DFT (PBE) run on wurtzite magnesium telluride (P63mc, no. 186), neutral Mg-on-Te antisite (Mg_Te), under -0.5% of biaxial strain in the (0001) plane, 36-atom cell finished: mean outward shift of the defect site's first shell of neighbours = 0.147 Å, largest shift of a host atom = 0.466 Å
r2SCAN meta-GGA run on (100) ordered AlP0.4As0.6 surface (I-4m2, no. 119), 4.0 Å film finished: ionization potential = 5.91 eV
PET-OMat-S (machine-learned potential) run on CrFeB8 (P2/m, no. 10) finished: bulk modulus = 257 GPa
PBE+rVV10L run on ordered In0.125Ga0.875As (P1, no. 1), neutral Ga monovacancy (V_Ga) (site 7 of 7), 32-atom cell, from the pure elements (remark: doubtful: it includes the strain energy of another functional's geometry) finished: formation energy = 2.52 eV
DFT (PBEsol) run on (100) ZrTiGe2Si2 surface (C2, no. 5), 10.9 Å film finished: mean distance to the nearest neighbour = 2.578 Å, distance between the film's outermost nuclei = 8.882 Å, shortest distance between two atoms = 2.531 Å
r2SCAN meta-GGA run on naquite (iron monosilicide), Si-site B (B_Si), 1 in 16 (remark: doubtful: the cells may be in different spin or electronic states, so their differences needn't come from the stated change) finished: substitution energy = 0.86 eV
HSE06@PBE run on phase III anhydrous sodium sulfate finished: computed widest gap near the Fermi level = 6.997 eV, computed gap between filled and empty levels = 6.997 eV
PET-OMat-S+D3(BJ) (machine-learned potential) run on Cd6SeSTe4 (P3, no. 143) finished: transverse speed of sound in a polycrystal = 1.492 km/s, elastic Debye temperature = 157.9 K
DFT-LDA run on (11-20) In2Bi surface (P-6m2, no. 187), 5.4 Å film finished: work function = 4.21 eV
DFT (PBEsol) run on (11-20) In3NP2 surface (P3m1, no. 156), 7.9 Å film finished: electron affinity = 4.51 eV
DFT (PBEsol) run on ZrS2 (Pnma) finished: formation energy = -1.55 eV per atom [experimental value: ZrS2 (P-3m1): formation enthalpy -135.3 kcal/mol (298 K)]
DFT (PBE) run on TaWN2 (Pmc21, no. 26) finished: formation energy = -0.62 eV per atom
DFT (PBEsol) run on Cu3Al (Pmmn), neutral Cu-on-Al antisite, 32-atom cell finished: density of states within about 0.4 eV of the Fermi level = 0.306 states/eV per atom
DFT (PBE) run on (100) CaFe2PAs surface (I4mm, no. 107), 5.9 Å film (remark: doubtful) finished: surface energy = 1.63 J/m²
DFT (PBEsol) run on (11-20) Pb3SSeTe surface (P3m1, no. 156), 4.3 Å film finished: mean distance to the nearest neighbour = 2.787 Å, distance between the film's outermost nuclei = 2.392 Å, shortest distance between two atoms = 2.692 Å
DFT (PBEsol) run on (010) TiNb2CN2 surface (Imm2, no. 44), 4.3 Å film finished: work function = 3.12 eV
DFT-LDA run on ordered Hf0.75Zr0.25O2 (P1, no. 1), neutral Hf monovacancy (V_Hf) (site 1 of 3), 24-atom cell (remark: doubtful: the moment doesn't fit the electron count, so bands are partly filled on this k-mesh) finished: net spin moment of the cell = 2.808 μB, largest spin moment on one atom = 0.445 μB
DFT (PBEsol) run on TiSn2Si3O12 (P2, no. 3) finished: mean electron effective mass = 0.84 electron masses
DFT-LDA run on ordered In0.5Ga0.5S (R3m, no. 160), Ga-site Sn (Sn_Ga), 1 in 7 (remark: doubtful: it includes the strain energy of another functional's geometry) finished: substitution energy = 1.45 eV
DFT-LDA run on (010) PbSi3CGe3 surface (Cm, no. 8), 7.7 Å film finished: computed band gap = 0.00 eV
DFT-LDA run on Rh2SiGe (Pmc21), (010) surface, 6.4 Å film finished: work function = 4.75 eV
DFT (PBE) run on Al3Ni2 (R-3m, no. 166), Ni-site Pd (Pd_Ni), 12.5% Pd finished: density of states within about 0.4 eV of the Fermi level = 0.672 states/eV per atom
DFT (PBE) run on Si2GeC (Ama2, no. 40) finished: density = 3.728 g/cm³, mean distance to the nearest neighbour = 1.970 Å, lattice constant a = 3.412 Å, lattice constant b = 10.19 Å, lattice constant c = 7.218 Å, mean distance from Ge to its 4 nearest neighbours = 2.295 Å
revPBE run on (010) Rb2Pd3Se4 surface (Fddd, no. 70), 11.1 Å film finished: work function = 4.00 eV